Calculated properties

- Janus MoSSe homobilayer with atomic sequence Se-Mo-S-S-Mo-Se and stacking sequence AbA BcB from bottom to top, at 2 GPa vertical pressure, sites listed from the bottom up, capitals for anions: optB86b-vdW (remark: not checked against measurements; sensitive to the choice of valence shells) vdW gap d_vdW (atomic plane to atomic plane) 2.796 Å
- a bilayer of α-In2Se3-type In2Te3 (fourfold side down) in AbBcA BcCaB stacking, sites lettered from the bottom, anions in capitals: rev-vdW-DF2 (remark: not checked against measurements; rough, as the gap is nearly or fully closed; a layer's own planes slip at some shifts, so it may keep its form only by symmetry; sensitive to the choice of valence shells) vdW gap d_vdW (atomic plane to atomic plane) 3.029 Å
- a bilayer of GaSe-type GaInS2 (S-In-Ga-S from the bottom) on SnSe2 in AbC AbbA stacking, sites lettered from the bottom, anions in capitals, strained to a common lattice: rev-vdW-DF2 (remark: not checked against measurements; sensitive to the choice of valence shells) vdW gap d_vdW (atomic plane to atomic plane) 2.985 Å
- bilayer of MoSiGeN4 (N-Si-N-Mo-N-Ge-N from the bottom) on MoSiGeN4 (N-Ge-N-Mo-N-Si-N from the bottom) in AbBcBbA BaAcAaB stacking, stacking listed bottom to top, anions in uppercase: r²SCAN+rVV10 (remark: not checked against measurements) vdW gap d_vdW (atomic plane to atomic plane) 2.864 Å, ω_shear (rigid layers) 24.9 1/cm, wavenumber of the rigid-layer breathing mode 33.2 1/cm
- bilayer of GaSe-type Ga2SSe (Se-Ga-Ga-S from the bottom) on HfS2 in AbC AccA stacking, atomic planes listed from the bottom, A/B/C for anions, layers strained to share one in-plane unit cell: rev-vdW-DF2 (remark: not checked against measurements; sensitive to the choice of valence shells) vdW gap d_vdW (atomic plane to atomic plane) 3.097 Å
- an antiparallel bilayer of MgCl2 on HfS2 in AbC AcB stacking, sites lettered from the bottom, anions in capitals, strained to a common lattice: DFT (LDA) (remark: not checked against measurements) vdW gap d_vdW (atomic plane to atomic plane) 2.930 Å, Δφ (electrostatic potential in vacuum, above minus below) 117.2 mV, ω_shear (rigid layers) 19.6 1/cm, wavenumber of the rigid-layer breathing mode 39.9 1/cm
- antiparallel bilayer in AbC AcB stacking made of CdI2-type ZnBr2 lying on PtSe2, atomic planes listed from the bottom, A/B/C for anions, layers strained to share one in-plane unit cell: optB86b-vdW (remark: not checked against measurements; sensitive to the choice of valence shells) vdW gap d_vdW (atomic plane to atomic plane) 3.155 Å
- HfSe2-supported SnSSe layer (S-Sn-Se upward) in AbC AcB registry, atomic planes listed from the bottom, A/B/C for anions, layers strained to share one in-plane unit cell: DFT (LDA) (remark: not checked against measurements; rough, as the gap is nearly or fully closed) vdW gap d_vdW (atomic plane to atomic plane) 2.824 Å, Δφ (electrostatic potential in vacuum, above minus below) 279.1 mV, ω_shear (rigid layers) 17.1 1/cm, wavenumber of the rigid-layer breathing mode 31.8 1/cm
- HfSe2-supported HfSSe layer (Se-Hf-S upward) in AbC AcB registry, atomic planes listed from the bottom, A/B/C for anions, layers strained to share one in-plane unit cell: r²SCAN+rVV10 (remark: not checked against measurements) vdW gap d_vdW (atomic plane to atomic plane) 3.197 Å, Δφ (electrostatic potential in vacuum, above minus below) 128.4 mV, ω_shear (rigid layers) 12.4 1/cm, wavenumber of the rigid-layer breathing mode 27.3 1/cm, sheet density of electrons donated by the lower layer to the upper layer -1.30 ×10¹² cm⁻²
- monolayer MgCl2 on monolayer ZrS2 (parallel, AbC AbC stacking), atomic planes listed from the bottom, A/B/C for anions, layers strained to share one in-plane unit cell: DFT (LDA) (remark: not checked against measurements) vdW gap d_vdW (atomic plane to atomic plane) 2.897 Å, Δφ (electrostatic potential in vacuum, above minus below) 136.0 mV, ω_shear (rigid layers) 21.8 1/cm, wavenumber of the rigid-layer breathing mode 43.5 1/cm
- HfS2-supported PtSSe layer (Se-Pt-S upward) in AbC AcB registry, atomic planes listed from the bottom, A/B/C for anions, layers strained to share one in-plane unit cell: DFT (LDA) (remark: not checked against measurements) vdW gap d_vdW (atomic plane to atomic plane) 2.892 Å, Δφ (electrostatic potential in vacuum, above minus below) -664.3 mV, ω_shear (rigid layers) 16.1 1/cm, wavenumber of the rigid-layer breathing mode 32.3 1/cm
- BP–MoSSe bilayer in AbA Ba stacking, with BP on the Se face of MoSSe (S-Mo-Se from the bottom), atomic planes listed from the bottom, A/B/C for anions, layers strained to share one in-plane unit cell: optB86b-vdW (remark: not checked against measurements; sensitive to the choice of valence shells) vdW gap d_vdW (atomic plane to atomic plane) 3.526 Å
- HfSe2-supported ZrSSe layer (Se-Zr-S upward) in AbC AcB registry, atomic planes listed from the bottom, A/B/C for anions, layers strained to share one in-plane unit cell: DFT (LDA) (remark: not checked against measurements; rough, as the gap is nearly or fully closed) vdW gap d_vdW (atomic plane to atomic plane) 2.950 Å, Δφ (electrostatic potential in vacuum, above minus below) 121.3 mV, ω_shear (rigid layers) 14.1 1/cm, wavenumber of the rigid-layer breathing mode 33.9 1/cm
- a bilayer of GaSe-type GaInSe2 (Se-Ga-In-Se from the bottom) on SnSe2 in AbC AccA stacking, sites lettered from the bottom, anions in capitals, strained to a common lattice: rev-vdW-DF2 (remark: not checked against measurements; sensitive to the choice of valence shells) vdW gap d_vdW (atomic plane to atomic plane) 3.083 Å
- ZrSSe/SnSe2 van der Waals bilayer in AbC AbC stacking, upper ZrSSe layer with Se facing SnSe2, S facing vacuum and Zr in between, atomic planes listed from the bottom, A/B/C for anions, layers strained to share one in-plane unit cell: optB86b-vdW (remark: not checked against measurements; sensitive to the choice of valence shells) vdW gap d_vdW (atomic plane to atomic plane) 2.982 Å
- untwisted (0°) GaS bilayer with AbbA BccB interlayer registry, with +4% biaxial strain applied, stacking notation starts at the bottom, capitals mark anions: DFT (LDA) (remark: not checked against measurements) vdW gap d_vdW (atomic plane to atomic plane) 2.930 Å, Δφ (electrostatic potential in vacuum, above minus below) -5.4 mV, ω_shear (rigid layers) 19.2 1/cm, wavenumber of the rigid-layer breathing mode 31.5 1/cm, electrostatic potential offset Δφ of the upper layer relative to the lower (averaged over atomic positions) -7.6 mV